First-principles data

FeAs2 (Pnnm), (010) surface, no spin
functional: r²SCAN
surface energy: 1.41 J/m2

In3SnI5(101) surface (P212121)
functional: r2SCAN+rVV10
surface energy: 0.22 J/m2

Y2Ir3Si (R-3m), (20-25) surface
functional: r²SCAN
surface energy: 1.72 J/m2

Sr3Ge2N2(30-1) surface (P21/m)
functional: r²SCAN
surface energy: 0.77 J/m2

CuAl3As2Se2(001) surface (P-4m2)
functional: r²SCAN
surface energy: 0.31 J/m2

BaLaMgRuO6(110) surface (F-43m)
functional: r²SCAN
remark: may be polar
surface energy: 2.58 J/m2

BaZnPb (P63/mmc), (11-24) surface
functional: r2SCAN+rVV10
surface energy: 0.73 J/m2

Sr2AuSb (Fm-3m), (111) surface
functional: r2SCAN+rVV10
remark: may be polar
surface energy: 0.74 J/m2

ScInTe3(0001) surface (R3c)
functional: r2SCAN+rVV10
surface energy: 0.25 J/m2

YMn2O6(11-22) surface (P-31m)
functional: r²SCAN
surface energy: 1.09 J/m2

Ag8SiS6(010) surface (Pna21)
functional: r²SCAN
remark: perhaps lowered by a distortion
surface energy: 0.32 J/m2

Li6Y(BO3)3(10-1) surface (P21/c)
functional: r²SCAN
surface energy: 0.83 J/m2

ZrRu3C(110) surface (Pm-3m)
functional: r²SCAN
surface energy: 2.86 J/m2

ZrSnO3(0001) surface (R-3)
functional: r²SCAN
surface energy: 0.03 J/m2

CaLaZn10 (Pmmm), (011) surface
functional: r²SCAN
surface energy: 1.08 J/m2

K2V3O8(100) surface (P4bm)
functional: r²SCAN
surface energy: 0.67 J/m2

kesterite-type Ag2ZnGeS4(110) surface
functional: r²SCAN
surface energy: 0.56 J/m2

AgCuHgGeTe4(121) surface (I-4)
functional: r2SCAN+rVV10
surface energy: 0.46 J/m2

FeRh3Al4(103) surface (P4/mmm)
functional: r²SCAN
surface energy: 2.18 J/m2

Y4C2F(011) surface (Imma)
functional: r²SCAN
surface energy: 1.29 J/m2

Rb2HfS4(110) surface (Pbca)
functional: r2SCAN+rVV10
surface energy: 0.47 J/m2

Zr3Zn3C (Fd-3m), (111) surface
functional: r²SCAN
surface energy: 1.84 J/m2

La3BeCrS7(11-21) surface (P63)
functional: r²SCAN
surface energy: 0.68 J/m2

MgAg3Al(11-4) surface (P21/c)
functional: r²SCAN
surface energy: 0.99 J/m2

CuCdAlS3(010) surface (C2221)
functional: r²SCAN
surface energy: 0.51 J/m2

A15 V3Ge(211) surface
functional: r²SCAN
surface energy: 2.23 J/m2

lithiowodginite (LiTa3O8), (110) surface
functional: r²SCAN
surface energy: 1.01 J/m2

CdSb2S4(001) surface (C2/m)
functional: r²SCAN
surface energy: 0.07 J/m2

Sc2InAl (P4/mmm), (102) surface
functional: r²SCAN
surface energy: 1.21 J/m2

AgMg2InSe4(11-1) surface (Cm)
functional: r²SCAN
surface energy: 0.40 J/m2

K3AuTe(121) surface (Pnma)
functional: r²SCAN
surface energy: 0.17 J/m2

ZnMnFe4O8(310) surface (F-43m)
functional: r2SCAN+U
surface energy: 1.40 J/m2